Simulation summary

- orthorhombic CaMg2Zn (Cmcm, orthorhombic): r²SCAN unscreened Drude plasma energy 5.04 eV, minimum principal-axis bare plasma energy ħω_p,min 4.14 eV, lowest volume plasmon energy E_p 10.63 eV, quasi-static Q_LSPR (−ε_1/ε_2) at 633 nm 1.4, opaque-surface solar absorptance α_sol 24 %, light transmittance τ_v of a 10 nm layer 36 %